Calculated properties

## reaction Rh(MeCp)(chd)* → Rh(cyclo[CH2CHCHCHCHCH])(MeCp)* + H* on Rh(111) precovered with 7.6 O per nm², 1.57 nm² cell, chd: 1,3-cyclohexadiene
optB88-vdW//rev-vdW-DF2 results
remark: the same calculation in rev-vdW-DF2 missed its lab check on clean surfaces' barriers; the layer has a lower arrangement that the search missed; the layer rearranges into a higher form than its reference, and a lower one may exist; the search may have missed a lower arrangement of the layer; it binds differently on the clean surface
transition-state energy relative to that on the clean surface, both referenced to the gas phase: -0.08 eV

## F⁻ attack on a Ti(OH)₃-OTi(OH)₃ cluster representing TiO₂ with Ti–O bond rupture in aqueous medium, 6 further explicit waters, etchant at 1 mol/L, a path on which the metal first binds the new group
ωB97M-V/SMD//B3LYP-D4 results
remark: this method missed its lab check; includes the metal's uptake of water; the metal may hold too few waters; forms with a further bridge, which can be much lower, were left out
electronic energy ΔE of the prereaction complex referenced to the free reactants: -94.3 kJ mol⁻¹
electronic energy ΔE of the first TS (formation of the titanium-fluorine bond) with the isolated reactants as zero: -84.2 kJ mol⁻¹
electronic energy ΔE of the intact-bond intermediate with a new non-aqua ligand on the metal, measured from the isolated reactants: -120.2 kJ mol⁻¹
second-step (Ti–O bond scission) transition-state electronic energy relative to the reactants at infinite separation: -81.4 kJ mol⁻¹
ΔEel(separated reactants → product complex): -93.2 kJ mol⁻¹

## glassy In₂O₃, In atom (bonded to 6 O; 3.66 Å from the defect) at interstitial H (charge -1; as H on metal; nearest metals In at 1.7 Å, In at 3.1 Å, In at 3.1 Å, In at 3.2 Å and In at 3.5 Å)
DFT-r2SCAN results
remark: not checked against measurements; a learned potential made the glass; usually not the lowest form at this charge; includes a lasting rearrangement of the glass; without the cell's charged background, about 0.2 eV higher per unit of positive charge; with the core hole its sign may differ
initial-state indium 1s core-electron binding energy minus its mean value in the film without defects: 0.12 eV
initial-state ΔBE(In 1s) vs. the same atom without the defect: 0.08 eV

## CF₃CO* on Ir(100)
RPBE//rev-vdW-DF2 results
remark: the same calculation in rev-vdW-DF2 missed its lab check
E_form using H₂O, CH₄, HF and H₂ gases as references: 4.68 eV

## clean Si(001)-2×1, band of the bend of OH bonded to Si (mixed with the Si-O stretch of OH bonded to Si; one mode per cell) at the reacting site after the step H2O(g) → OH* + H* (at the two atoms of one dimer (bare Si and bare Si)), 2.4 nm² cell
rev-vdW-DF2 results
remark: not checked against measurements; the product may have lower forms
infrared intensity I⊥ (per cell, field perpendicular to the surface plane): 72 km/mol

## oxygen vacancy near the a-SiO₂/a-InGaZnO₄ interface (model 2), 1.2 Å into the amorphous InGaZnO4 from interface 1
HISS results
remark: one site in one model; one charge is only metastable; the glass itself may hold the carrier; the defect moves or rebonds away from this site; a lower state of another sort isn't counted; an unsure charge correction; a lower structure may be missing; the same calculation in HSE06 missed its lab check
(+2/0) charge transition level above the a-InGaZnO₄ VBM: 4.05 eV

## bilayer of a-HfO₂ on top of a-Al₂O₃, Hf atom (bonded to 6 O at 1.99 to 2.22 Å; 2.4 Å from the defect's centre; 1.7 Å into the amorphous HfO2 from the interface) at an O vacancy (charge +2; 0.1 Å into the amorphous Al2O3 from the interface) in a stack
r2SCAN ΔSCF on HSE06 geometries results
remark: atoms' shifts narrowly missed their lab check; one small model of the interface; includes a wider rearrangement of the stack; atoms move off their sites; a lower structure may be missing; the frozen core made Hf's shifts 21% too large in test molecules
Hf 4f chemical shift from the average binding energy in the bulk-like region of the amorphous HfO₂ in the absence of the defect: 0.49 eV

## clean wurtzite ZnO(101̄0) slab, ordered monolayer of the phosphonic acid C11H25O3P (R-PO(OH)2 → RPO3H* + H*, R = undecyl, H* on a surface anion), 3.98 molecules per nm², 2 per cell
r2SCAN+rVV10 on rev-vdW-DF2 geometries results
remark: not checked against measurements; a proton has passed between the heads, so the equation gives their average form
energy of reaction per attached molecule starting from the unfunctionalised substrate and the gas (negative if downhill): -3.98 eV

## amorphous In-Ga-O with In:Ga = 1:5, O atom (bonded to 2 In and 2 Ga; 2.54 Å from the defect) at interstitial H (charge +1; as a hydroxyl; nearest metals Ga at 2.3 Å, Ga at 2.5 Å, In at 2.8 Å, Ga at 2.8 Å and In at 3.3 Å)
HSE06 on r2SCAN geometries results
remark: such values missed their lab check; a learned potential made the glass; includes a lasting rearrangement of the glass
¹⁷O quadrupole coupling C_Q (eQV_zz/h): 3.52 MHz

## MoN (Pnma), Hf migration by the vacancy mechanism, on Mo's site, paired with a vacancy of Mo, axes b < c < a
optB86b-vdW on r2SCAN geometries results
remark: not checked against measurements; the perfect host can distort, which makes this less sure; a structure wasn't relaxed in its final electronic state; activation energies built on it missed their lab check
Em along [010]: 3.18 eV
in-plane (100) migration barrier, upper bound: 3.36 eV
upper bound on the migration barrier for three-dimensional diffusion: 3.38 eV
highest saddle-point energy for solute jumps, relative to the most stable solute–vacancy pair: 2.87 eV

## the reaction Si2Cl6* → 2 SiCl3* on Ni-terminated δ-Ni2Si(100) (axes b < a < c) precovered with 3.8 Cl per nm², 1.05 nm² cell
RPBE//rev-vdW-DF2 results
remark: the barrier may be too high, as the path starts above the reactants' lowest state; the surface itself rearranges; the layer rearranges into a higher form than its reference, and a lower one may exist; any barrier to entering the layer is left out; only an estimate, as no saddle converged
saddle-point energy with respect to the gaseous reactant: 1.68 eV

## N₂H₄* on Cl-precovered Ru(0001), 5.9 Cl nm⁻², 1.02 nm² cell
rev-vdW-DF2 results
Bader charge on the adsorbate (net): 0.27 e
ΔWF on adsorption: -0.67 eV
top harmonic vibrational frequency of the adsorbed species: 3377 cm⁻¹

## unmodified AlN (101̄0) surface, ordered monolayer of the carboxylic acid C12H22O2 (R-COOH → RCOO* + H*, R = undec-10-enyl, H* on a surface anion), 4.32 molecules per nm², 2 per cell
BEEF-vdW on rev-vdW-DF2 geometries results
remark: this kind of calculation missed its lab check; such changes were mostly too negative
surface-dipole contribution to the work function change on coating (vacuum-level step, no band bending): -0.59 eV

## amorphous In-Zn-O with In:Zn = 5:1, O atom (neighbours In at 2.18 Å (which has 6 O), In at 2.19 Å (5 O), In at 2.21 Å (5 O), In at 2.36 Å (5 O); 3.35 Å from the defect) at an O vacancy holding one H (charge +1; as H on metal; the missing O was bonded to 1 In and 2 Zn; nearest metals Zn at 1.8 Å, Zn at 1.9 Å, In at 2.0 Å, In at 3.2 Å and In at 3.7 Å)
LAK ΔSCF on r2SCAN geometries results
remark: not checked against measurements; a learned potential made the glass; without the cell's charged background, about 0.2 eV higher per unit of positive charge
O 1s chemical shift in binding energy, referenced to the average of all O sites in the defect-free film: 0.33 eV

## IrSi (Pnma), vacancy-assisted Ti migration, on Ir's site, paired with a vacancy of Ir, axes b < a < c
DFT-r2SCAN results
Bader charge on Ti in the most stable configuration: 1.49 e
magnetic moment of Ti in the lowest-energy state: 0 Bohr magnetons
relaxation volume in the lowest-energy state: -2.3 Å3
d_min(Ti-Si) in the lowest-energy configuration: 2.51 Å
d_min(Ti-Ir) in the lowest-energy configuration: 2.68 Å

## bromellite (BeO), F incorporated on the O sublattice complexed with B incorporated on the Be sublattice, in its lowest form at each charge
DFT-HSE06 results
remark: not checked against measurements
lowest principal elastic dipole moment at charge 0 (positive sign: defect expands the lattice): -1.4 eV
intermediate eigenvalue of the elastic dipole tensor in charge state 0 (positive for lattice expansion): 4.0 eV
P1 in the 0 charge state (elastic dipole principal values ordered P1 ≥ P2 ≥ P3, positive for dilatation of the crystal): 19.8 eV